Simulation summary

1. gaseous (3-aminopropyl)triethoxysilane (APTES), C atom (bonded to 2 H and 2 C), single molecule in vacuum: r²SCAN on r²SCAN+rVV10 geometries initial-state Bader charge of C (no core hole) 0.02 e, q_Bader(C) with the core hole (hole charge included) -1.07 e